Calculated properties

At the r2SCAN+rVV10 level, a surface Ti atom (bonded to 8 Si, and to Cl of the adsorbate; 0.1 Å above the adsorbate-free surface's top heavy atom; one of 2 alike) beside reacted SnCl4 (split into Cl2Sn (on Si and Ti) and 2 × Cl (on Ti)) on clean C54-TiSi2(001) slab (adsorbed at an areal density of 0.64/nm²) (remark: the thin slab distorts; the surface is metastable, as it has a lower form; other products may be lower) shows a shortest bond length Ti-Si of 2.62 Å, a longest bond length Ti-Si of 2.86 Å and a bond length Ti-Cl (to the adsorbate) of 2.26 Å.